Calculated properties

adsorbed TaCl₃ on Si-terminated TaSi₂(101̄2) was studied in optB88-vdW//rev-vdW-DF2 (remark: the same calculation in rev-vdW-DF2 missed its lab check on binding energies; the surface itself rearranges), where its harmonic Gibbs free energy of adsorption at 10 Pa and 200 °C equals -2.78 eV, its harmonic Gibbs free energy of adsorption at 10 Pa and 300 °C equals -2.50 eV and its harmonic Gibbs free energy of adsorption at 10 Pa and 400 °C equals -2.23 eV. Within r2SCAN+rVV10//rev-vdW-DF2, adsorbed Si₂Cl₆ on Si-terminated NiSi₂(111) (remark: the same calculation in rev-vdW-DF2 missed its lab check on binding energies) is found to have a harmonic Gibbs free energy of adsorption at 10 Pa and 200 °C of 0.80 eV, a harmonic Gibbs free energy of adsorption at 10 Pa and 300 °C of 1.06 eV and a harmonic Gibbs free energy of adsorption at 10 Pa and 400 °C of 1.32 eV. Within rev-vdW-DF2, Ru(Me-amd)2(CO)2 adsorbed on Ru/Si-terminated CsCl-type RuSi(110) (Me-amd: N,N'-dimethylacetamidinate) (remark: this method missed its lab check on binding energies) is found to have a harmonic Gibbs free energy of adsorption at 10 Pa and 200 °C of 0.54 eV, a harmonic Gibbs free energy of adsorption at 10 Pa and 300 °C of 0.87 eV and a harmonic Gibbs free energy of adsorption at 10 Pa and 400 °C of 1.19 eV. cyclo[C(CHCH3)CHCHCHCH] adsorbed on Si-terminated IrSi(011) (axes b < a < c) was studied in optB88-vdW//rev-vdW-DF2 (remark: the same calculation in rev-vdW-DF2 missed its lab check on binding energies), where its harmonic Gibbs free energy of adsorption at 10 Pa and 200 °C equals -0.67 eV, its harmonic Gibbs free energy of adsorption at 10 Pa and 300 °C equals -0.37 eV and its harmonic Gibbs free energy of adsorption at 10 Pa and 400 °C equals -0.06 eV. EtCpH adsorbed on Ir(211) (EtCpH: 1-ethylcyclopentadiene) was studied in rev-vdW-DF2 (remark: this method missed its lab check on binding energies), where its harmonic Gibbs free energy of adsorption at 10 Pa and 200 °C equals -2.02 eV, its harmonic Gibbs free energy of adsorption at 10 Pa and 300 °C equals -1.72 eV and its harmonic Gibbs free energy of adsorption at 10 Pa and 400 °C equals -1.42 eV. Within r2SCAN+rVV10//rev-vdW-DF2, Ru(tmm)(CO)3 adsorbed on Ru(0001) (tmm: trimethylenemethane) (remark: the same calculation in rev-vdW-DF2 missed its lab check on binding energies; some starts fell apart, so it may be short-lived) is found to have a harmonic Gibbs free energy of adsorption at 10 Pa and 200 °C of -2.67 eV, a harmonic Gibbs free energy of adsorption at 10 Pa and 300 °C of -2.37 eV and a harmonic Gibbs free energy of adsorption at 10 Pa and 400 °C of -2.08 eV. Al(acac)I2 adsorbed on Al/Ni-terminated NiAl(110) (acac: acetylacetonate) was studied in r2SCAN+rVV10//rev-vdW-DF2 (remark: the same calculation in rev-vdW-DF2 missed its lab check on binding energies), where its harmonic Gibbs free energy of adsorption at 10 Pa and 200 °C equals 0.26 eV, its harmonic Gibbs free energy of adsorption at 10 Pa and 300 °C equals 0.60 eV and its harmonic Gibbs free energy of adsorption at 10 Pa and 400 °C equals 0.94 eV. MoF₆ adsorbed on Si-terminated t-MoSi₂(112) was studied in optB88-vdW//rev-vdW-DF2 (remark: the same calculation in rev-vdW-DF2 missed its lab check on binding energies), where its harmonic Gibbs free energy of adsorption at 10 Pa and 200 °C equals -1.58 eV, its harmonic Gibbs free energy of adsorption at 10 Pa and 300 °C equals -1.36 eV and its harmonic Gibbs free energy of adsorption at 10 Pa and 400 °C equals -1.15 eV. Within optB88-vdW//rev-vdW-DF2, Al(CH3)2Cl adsorbed on Al/Co-terminated CoAl(110) (remark: the same calculation in rev-vdW-DF2 missed its lab check on binding energies; some starts fell apart, so it may be short-lived) is found to have a harmonic Gibbs free energy of adsorption at 10 Pa and 200 °C of -0.22 eV, a harmonic Gibbs free energy of adsorption at 10 Pa and 300 °C of 0.04 eV and a harmonic Gibbs free energy of adsorption at 10 Pa and 400 °C of 0.30 eV. Within rev-vdW-DF2, O₂ on Hf/N-terminated HfN(100) (remark: this method missed its lab check on binding energies; the program warned about an electronic state) is found to have a harmonic Gibbs free energy of adsorption at 10 Pa and 200 °C of -2.93 eV, a harmonic Gibbs free energy of adsorption at 10 Pa and 300 °C of -2.68 eV and a harmonic Gibbs free energy of adsorption at 10 Pa and 400 °C of -2.43 eV. Within r2SCAN+rVV10//rev-vdW-DF2, IrH(PF₃)₄ on Al/Ir-terminated IrAl(110) (remark: the same calculation in rev-vdW-DF2 missed its lab check on binding energies) is found to have a harmonic Gibbs free energy of adsorption at 10 Pa and 200 °C of 0.68 eV, a harmonic Gibbs free energy of adsorption at 10 Pa and 300 °C of 0.96 eV and a harmonic Gibbs free energy of adsorption at 10 Pa and 400 °C of 1.24 eV. CH3C(CH2)CH3 adsorbed on Si-terminated tetragonal WSi2(112) was studied in optB88-vdW//rev-vdW-DF2 (remark: the same calculation in rev-vdW-DF2 missed its lab check on binding energies), where its harmonic Gibbs free energy of adsorption at 10 Pa and 200 °C equals 0.11 eV, its harmonic Gibbs free energy of adsorption at 10 Pa and 300 °C equals 0.39 eV and its harmonic Gibbs free energy of adsorption at 10 Pa and 400 °C equals 0.67 eV. SiH3N(CH3)2 adsorbed on Si-terminated ZrSi2(021) (axes c < a < b) was studied in rev-vdW-DF2 (remark: this method missed its lab check on binding energies), where its harmonic Gibbs free energy of adsorption at 10 Pa and 200 °C equals 0.27 eV, its harmonic Gibbs free energy of adsorption at 10 Pa and 300 °C equals 0.57 eV and its harmonic Gibbs free energy of adsorption at 10 Pa and 400 °C equals 0.86 eV. Within r2SCAN+rVV10//rev-vdW-DF2, HI adsorbed on Ni(111) (remark: the same calculation in rev-vdW-DF2 missed its lab check on binding energies; some starts fell apart, so it may be short-lived) is found to have a harmonic Gibbs free energy of adsorption at 10 Pa and 200 °C of 0.40 eV, a harmonic Gibbs free energy of adsorption at 10 Pa and 300 °C of 0.61 eV and a harmonic Gibbs free energy of adsorption at 10 Pa and 400 °C of 0.83 eV. cyclo[CH(SiH3)CHCHCHCH] adsorbed on Si/Ti-terminated C54-TiSi2(131) (axes a < b < c) was studied in optB88-vdW//rev-vdW-DF2 (remark: the same calculation in rev-vdW-DF2 missed its lab check on binding energies), where its harmonic Gibbs free energy of adsorption at 10 Pa and 200 °C equals -0.74 eV, its harmonic Gibbs free energy of adsorption at 10 Pa and 300 °C equals -0.43 eV and its harmonic Gibbs free energy of adsorption at 10 Pa and 400 °C equals -0.12 eV. Within optB88-vdW//rev-vdW-DF2, BHF₂_ads on tungsten (110) (remark: the same calculation in rev-vdW-DF2 missed its lab check on binding energies) is found to have a harmonic Gibbs free energy of adsorption at 10 Pa and 200 °C of 0.08 eV, a harmonic Gibbs free energy of adsorption at 10 Pa and 300 °C of 0.34 eV and a harmonic Gibbs free energy of adsorption at 10 Pa and 400 °C of 0.59 eV. HCl_ads on copper (111) was studied in rev-vdW-DF2 (remark: this method missed its lab check on binding energies), where its harmonic Gibbs free energy of adsorption at 10 Pa and 200 °C equals 0.71 eV, its harmonic Gibbs free energy of adsorption at 10 Pa and 300 °C equals 0.89 eV and its harmonic Gibbs free energy of adsorption at 10 Pa and 400 °C equals 1.07 eV. Within r2SCAN+rVV10//rev-vdW-DF2, NO adsorbed on Co/Si-terminated CoSi2(110) (remark: the same calculation in rev-vdW-DF2 missed its lab check on binding energies) is found to have a harmonic Gibbs free energy of adsorption at 10 Pa and 200 °C of -0.93 eV, a harmonic Gibbs free energy of adsorption at 10 Pa and 300 °C of -0.70 eV and a harmonic Gibbs free energy of adsorption at 10 Pa and 400 °C of -0.46 eV. SiBr2 adsorbed on Si-terminated Mo5Si3(110) was studied in r2SCAN+rVV10//rev-vdW-DF2 (remark: the same calculation in rev-vdW-DF2 missed its lab check on binding energies), where its harmonic Gibbs free energy of adsorption at 10 Pa and 200 °C equals -1.62 eV, its harmonic Gibbs free energy of adsorption at 10 Pa and 300 °C equals -1.35 eV and its harmonic Gibbs free energy of adsorption at 10 Pa and 400 °C equals -1.09 eV. Within r2SCAN+rVV10//rev-vdW-DF2, adsorbed HCHO on Al-terminated Al₃Ta(110) (remark: the same calculation in rev-vdW-DF2 missed its lab check on binding energies) is found to have a harmonic Gibbs free energy of adsorption at 10 Pa and 200 °C of -0.41 eV, a harmonic Gibbs free energy of adsorption at 10 Pa and 300 °C of -0.15 eV and a harmonic Gibbs free energy of adsorption at 10 Pa and 400 °C of 0.11 eV. Within r2SCAN+rVV10//rev-vdW-DF2, CH3CH2CH3 adsorbed on Si-terminated NbSi2(10-12) (remark: the same calculation in rev-vdW-DF2 missed its lab check on binding energies) is found to have a harmonic Gibbs free energy of adsorption at 10 Pa and 200 °C of 0.76 eV, a harmonic Gibbs free energy of adsorption at 10 Pa and 300 °C of 0.97 eV and a harmonic Gibbs free energy of adsorption at 10 Pa and 400 °C of 1.18 eV. AlH(CH₃)₂ on Al/Rh-terminated RhAl(110) was studied in RPBE//rev-vdW-DF2 (remark: the same calculation in rev-vdW-DF2 missed its lab check on binding energies; a bond is so stretched that an adsorbate may be little more than its pieces), where its harmonic Gibbs free energy of adsorption at 10 Pa and 200 °C equals -0.42 eV, its harmonic Gibbs free energy of adsorption at 10 Pa and 300 °C equals -0.17 eV and its harmonic Gibbs free energy of adsorption at 10 Pa and 400 °C equals 0.08 eV. Within RPBE//rev-vdW-DF2, N2H4(ads) on Rh(111) (remark: the same calculation in rev-vdW-DF2 missed its lab check on binding energies) is found to have a harmonic Gibbs free energy of adsorption at 10 Pa and 200 °C of 0.68 eV, a harmonic Gibbs free energy of adsorption at 10 Pa and 300 °C of 0.93 eV and a harmonic Gibbs free energy of adsorption at 10 Pa and 400 °C of 1.18 eV. Within rev-vdW-DF2, SiFI3 adsorbed on Si-terminated Mo3Si(110) (remark: this method missed its lab check on binding energies; some starts fell apart, so it may be short-lived) is found to have a harmonic Gibbs free energy of adsorption at 10 Pa and 200 °C of -1.00 eV, a harmonic Gibbs free energy of adsorption at 10 Pa and 300 °C of -0.73 eV and a harmonic Gibbs free energy of adsorption at 10 Pa and 400 °C of -0.46 eV. Within optB88-vdW//rev-vdW-DF2, SiH₂Br₂_ads on molybdenum (110) (remark: the same calculation in rev-vdW-DF2 missed its lab check on binding energies; some starts fell apart, so it may be short-lived) is found to have a harmonic Gibbs free energy of adsorption at 10 Pa and 200 °C of -1.34 eV, a harmonic Gibbs free energy of adsorption at 10 Pa and 300 °C of -1.08 eV and a harmonic Gibbs free energy of adsorption at 10 Pa and 400 °C of -0.82 eV. AlHI₂ on Al/Sc-terminated Al₃Sc(111) was studied in r2SCAN+rVV10//rev-vdW-DF2 (remark: the same calculation in rev-vdW-DF2 missed its lab check on binding energies; some starts fell apart, so it may be short-lived), where its harmonic Gibbs free energy of adsorption at 10 Pa and 200 °C equals -0.99 eV, its harmonic Gibbs free energy of adsorption at 10 Pa and 300 °C equals -0.73 eV and its harmonic Gibbs free energy of adsorption at 10 Pa and 400 °C equals -0.48 eV. CH2CHOH adsorbed on Co(0001) was studied in optB88-vdW//rev-vdW-DF2 (remark: the same calculation in rev-vdW-DF2 missed its lab check on binding energies), where its harmonic Gibbs free energy of adsorption at 10 Pa and 200 °C equals 0.28 eV, its harmonic Gibbs free energy of adsorption at 10 Pa and 300 °C equals 0.55 eV and its harmonic Gibbs free energy of adsorption at 10 Pa and 400 °C equals 0.82 eV. Al(CH₃CH(CH₂)CH₃)3 on Al-terminated Al₃Ti(110) was studied in r2SCAN+rVV10//rev-vdW-DF2 (remark: the same calculation in rev-vdW-DF2 missed its lab check on binding energies), where its harmonic Gibbs free energy of adsorption at 10 Pa and 200 °C equals 0.36 eV, its harmonic Gibbs free energy of adsorption at 10 Pa and 300 °C equals 0.67 eV and its harmonic Gibbs free energy of adsorption at 10 Pa and 400 °C equals 0.97 eV. the CH₂NH adsorbate on a Ni/Si-terminated NiSi(010) slab (bulk axes b < a < c) was studied in RPBE//rev-vdW-DF2 (remark: the same calculation in rev-vdW-DF2 missed its lab check on binding energies), where its harmonic Gibbs free energy of adsorption at 10 Pa and 200 °C equals -0.33 eV, its harmonic Gibbs free energy of adsorption at 10 Pa and 300 °C equals -0.05 eV and its harmonic Gibbs free energy of adsorption at 10 Pa and 400 °C equals 0.22 eV. HN(CH₃)₂/HfSi(210) (Si termination, lattice parameters b < c < a) was studied in rev-vdW-DF2 (remark: this method missed its lab check on binding energies), where its harmonic Gibbs free energy of adsorption at 10 Pa and 200 °C equals -0.25 eV, its harmonic Gibbs free energy of adsorption at 10 Pa and 300 °C equals 0.00 eV and its harmonic Gibbs free energy of adsorption at 10 Pa and 400 °C equals 0.25 eV. CH₃CCH/ScSi(010) (Sc/Si-terminated, axis convention c < a < b) was studied in r2SCAN+rVV10//rev-vdW-DF2 (remark: the same calculation in rev-vdW-DF2 missed its lab check on binding energies), where its harmonic Gibbs free energy of adsorption at 10 Pa and 200 °C equals -0.59 eV, its harmonic Gibbs free energy of adsorption at 10 Pa and 300 °C equals -0.32 eV and its harmonic Gibbs free energy of adsorption at 10 Pa and 400 °C equals -0.06 eV. Within r2SCAN+rVV10//rev-vdW-DF2, CH3CH2CH2CH3 adsorbed on Al-terminated RuAl(100) (remark: the same calculation in rev-vdW-DF2 missed its lab check on binding energies) is found to have a harmonic Gibbs free energy of adsorption at 10 Pa and 200 °C of 0.73 eV, a harmonic Gibbs free energy of adsorption at 10 Pa and 300 °C of 0.95 eV and a harmonic Gibbs free energy of adsorption at 10 Pa and 400 °C of 1.17 eV.